Computed values

## IrAu8 (I4/mmm, #139)
r2SCAN+D3(BJ)-ATM+SOC results
N(E) within ~0.4 eV of EF: 0.531 states/eV per atom

## Au3Ag4In2 (C2/m), (100) surface, 8.8 Å film
HSEsol+SOC results
remark: doubtful: it includes the strain energy of another functional's geometry
surface energy σ: 1.1 J/m²

## Ti3Nb2Ge3 (P63/mcm), neutral Nb-on-Ge antisite, 32-atom cell
HSEsol results
N(E) within ~0.4 eV of EF: 0.508 states/eV per atom

## In2SnBr2I2 (C2/m, #12)
DFT (r2SCAN) results
ΔHf: -0.8 eV atom⁻¹

## Nb2PdSi2(100) (P4/mbm, #127), 12.8 Å film
DFT (PBEsol) results
work function Φ: 3.9 eV

## K2Pd2CoS4(110) (Fmmm, #69), 5.3 Å film
HISS results
remark: doubtful: this k-mesh is coarse for a metal
EA: 2.7 eV

## Y2ZrP3 (I4/mmm, #139)
DFT (r2SCAN) results
length of lattice vector a: 3.919 Å
unit-cell edge length c: 16.57 Å

## CoPd5 (R32), Ni substituting for Co, 1 in 4
DFT (PBEsol) results
N(E) within ~0.4 eV of EF: 1.488 states/eV per atom
spin polarisation in the vicinity of the Fermi level: -44.87 %
net spin magnetization integrated over the cell: 13.95 μB
largest local magnetic moment (spin contribution): 2.216 μB